Simulation summary

Task: estimate the PET-OMAD-S (machine-learned potential) result for Mg2LaYPd2Si4 (C222, no. 21).
Answer: E_f -0.78 eV/atom

Task: estimate the PBEsol result for TaVO5 (P-1, no. 2).
Answer: E_f -2.57 eV/atom

Task: estimate the SCAN result for Cs3Na3P2 (R-3m) (remark: doubtful: it includes the strain energy of another functional's geometry).
Answer: E_f -0.35 eV/atom

Task: estimate the AM05 result for Zn3BN3 (P4/mmm, no. 123).
Answer: E_f 0.04 eV/atom

Task: estimate the PBEsol result for Sr3Ca3Ga4As8 (C2, no. 5).
Answer: E_f -0.86 eV/atom

Q: What does PBEsol+D3 give for BiTe2 (C2/m, no. 12) (remark: doubtful: it includes the strain energy of another functional's geometry)?
A: The E_f is -0.06 eV/atom.

Q: What does PET-OMat-S (machine-learned potential) give for IrSiGe (Pmn2_1, no. 31)?
A: The E_f is -0.34 eV/atom.

Q: What does r²SCAN give for Mg3ZnSe2Te2 (C2, no. 5)?
A: The E_f is -1.10 eV/atom.

Q: What does r2SCAN+SOC give for W6AlSi (Pm-3, no. 200)?
A: The E_f is -0.06 eV/atom.

Task: estimate the r²SCAN result for Mg2TiSn (P4/mmm, no. 123).
Answer: E_f -0.16 eV/atom

Q: What does r2SCAN-L give for Ni2AgGa (I4/mmm, no. 139)?
A: The E_f is -0.06 eV/atom.

Q: What does rVV10 give for TiMo3S4Te4 (P3m1, no. 156)?
A: The E_f is -0.60 eV/atom.

Q: What does LDA give for RePt8 (I4/mmm)?
A: The E_f is -0.06 eV/atom.

Task: estimate the PBEsol result for TiW2TaSi4 (Pmm2, no. 25).
Answer: E_f -0.30 eV/atom

Q: What does WC give for ScAlSi (Cmcm, no. 63)?
A: The E_f is -0.63 eV/atom.

Task: estimate the mBEEF result for PrGaSe2 (Pm, no. 6) (remark: doubtful: it includes the strain energy of another functional's geometry).
Answer: E_f -1.41 eV/atom

Task: estimate the PET-OMAD-S (machine-learned potential) result for Hf2NbMo3 (R-3m, no. 166).
Answer: E_f -0.12 eV/atom

Q: What does PET-MAD-S 1.6 (machine-learned potential) give for KLiI2 (Cmcm, no. 63)?
A: The E_f is -1.67 eV/atom.

Task: estimate the r²SCAN result for Pb3GeS3Se (Pmmm, no. 47).
Answer: E_f -0.51 eV/atom

Q: What does PBEsol give for Ge3As4 (P-43m, no. 215)?
A: The E_f is 0.02 eV/atom.

Q: What does r²SCAN give for ScNbS4 (C2/m, no. 12)?
A: The E_f is -1.40 eV/atom.

Task: estimate the LDA result for HfZr2N3 (P-6m2, no. 187).
Answer: E_f -2.16 eV/atom

Q: What does SevenNet-0 (machine-learned potential) give for CdPtNiPb (F-43m)?
A: The E_f is -0.01 eV/atom.

Task: estimate the PBEsol result for FrCs3CuBr3 (Amm2, no. 38).
Answer: E_f -1.24 eV/atom

Q: What does BLYP give for Nb2VCN2 (Cm, no. 8) (remark: doubtful: it includes the strain energy of another functional's geometry)?
A: The E_f is -0.89 eV/atom.

Q: What does PBEsol give for ScIrCu6 (Fm-3m, no. 225)?
A: The E_f is -0.02 eV/atom.

Q: What does PET-OMAD-S (machine-learned potential) give for In4NP2Bi (Pmm2, no. 25)?
A: The E_f is 0.05 eV/atom.

Task: estimate the r2SCAN+SOC result for In4AlSb5 (R3m, no. 160).
Answer: E_f -0.24 eV/atom

Task: estimate the r²SCAN result for Ba2Al6BiSb (Amm2, no. 38).
Answer: E_f -0.28 eV/atom

Q: What does r²SCAN give for Sr2Ca2P2S (I4/mmm, no. 139)?
A: The E_f is -1.42 eV/atom.

Q: What does r²SCAN give for SbInS3 (R3c, no. 161)?
A: The E_f is -0.50 eV/atom.

Q: What does r²SCAN give for ZrSiO4 (I-4m2, no. 119)?
A: The E_f is -3.08 eV/atom.
Experimentally, ZrSiO4 (zircon, I41/amd) has a formation enthalpy of -3.5125 eV/atom.